crystal; space group; system; theory; result
monoclinic ordered PtGe0.5Si0.5; P21/m, #11; (011) surface plane; r2SCAN meta-GGA; E_vac − EF 4.84 eV
trigonal AlSi3C3N; P3m1, #156; substitutional Zn impurity at the Al site (Zn_Al); the study of a defect (r²SCAN, against HSE06's band edges, with one trapped carrier's self-interaction removed); defect formation energy E_f (EF at midgap, most favorable chemical potentials) 0.93 eV